DFT results

Within r²SCAN+rVV10, Ni2SbTe2 (R-3m) is found to have an ω_p (maximum over directions) of 6.35 eV and a mean in-plane plasma energy ħω_p of 6.35 eV.